{"compound": "double perovskite Cs₂NaInF₆", "method": "SevenNet-l3i5 (machine-learned potential)", "remark": "without LO-TO splitting", "highest optical phonon frequency at Γ [cm-1]": 449}
{"compound": "CaMgTe₂", "space_group": "Cmcm, no. 63", "method": "DFT (PBEsol)", "remark": "without LO-TO splitting", "highest optical phonon frequency at Γ [cm-1]": 268}
{"compound": "ordered Mg₀.₅Zn₀.₅Zr", "space_group": "P4/mmm, no. 123", "method": "SG4", "remark": "without LO-TO splitting", "highest optical phonon frequency at Γ [cm-1]": 317}
{"compound": "hcp Ag", "space_group": "P63/mmc", "system": "+2% biaxial strain in the (11-20) plane", "method": "r2SCAN meta-GGA", "remark": "without LO-TO splitting", "highest optical phonon frequency at Γ [cm-1]": 144}